Computed values

DFT (PBEsol) gives L12 yttrium trialuminide (remark: without LO-TO splitting) a top optical phonon of 299 cm-1.
r2SCAN meta-GGA predicts that EuZn₂GaSi (space group I4mm, tetragonal) has a net moment of 1.38 μB/atom.
DFT (PBEsol) gives La₂Pd₂GeAs (space group P-6m2, hexagonal) a lowest optical phonon at the zone centre (negative if imaginary) of 18.49 cm⁻¹.
DFT (PBEsol) predicts that NbB4 (space group P63/mmc) has an energy of formation of -0.25 eV/atom.
LDA+U predicts that NaRhF₆ (space group R-3, rhombohedral) has a density of states within about 0.2 eV of the Fermi level of 0.865 states/eV per atom, a spin polarisation near the Fermi level of -99.93 % and a largest spin moment on one atom of 1.180 μB.
BEEF-vdW gives RbAgTe (space group P4/nmm) a mean electron mass of 0.15 m_e.
DFT (PBEsol) gives Ba₂N₂F (space group C2/c, monoclinic) a lowest optical phonon at the zone centre (negative if imaginary) of 66.61 cm⁻¹.
DFT (PBEsol) gives Y2TiNbSi2 (space group P-4m2) an energy of formation of -0.71 eV/atom.
MS1 predicts that AlNbO₄ (aluminum niobate) (space group P2₁2₁2, orthorhombic) has a volume of 10.2 Å³/atom.
rev-vdW-DF2 gives GaAlSeS (space group P3m1) a hole mass (harmonic mean over directions) of 0.412 m_e, a shear modulus (Hill average) of 17.77 GPa, a Young's modulus (Hill average) of 44.74 GPa, an elastic constant C11 of 99.49 GPa and an elastic constant C12 of 25.98 GPa.
DFT (PBEsol) gives Cu₃AsTe₂Se₂ (space group C2, monoclinic) (remark: without LO-TO splitting) a top optical phonon of 221 cm-1.
r2SCAN meta-GGA predicts that CrGeN2 (space group P63/mmc) (remark: without LO-TO splitting) has a top optical phonon of 757 cm-1.
PET-OMat-S (machine-learned potential) gives Sc₂Ni₃Rh₃B₄ (space group Cmmm, orthorhombic) a shear modulus (Hill average) of 109.4 GPa, a Young's modulus (Hill average) of 279.8 GPa, a highest zone-centre vibration of the computed cell of 735.8 cm⁻¹, a Poisson's ratio (Hill average) of 0.279, a longitudinal speed of sound in a polycrystal of 6.984 km/s and a transverse speed of sound in a polycrystal of 3.867 km/s.
r²SCAN+rVV10 predicts that TiV₅ (space group C2/m, monoclinic) has a volume of 13.8 Å³/atom.
r2SCAN meta-GGA gives Mg2CuInSe4 (space group Cm) a lattice constant a of 15.31 Å, a lattice constant b of 4.177 Å, a lattice constant c of 7.218 Å, a density of 4.427 g/cm³, a mean distance to the nearest neighbour of 2.503 Å and a β of the conventional cell of 118.1 °.
HSEsol gives CdSnSiO₅ (space group C2/c, monoclinic) (-1.6% uniaxial strain along [001]) a computed smallest direct gap of 4.151 eV.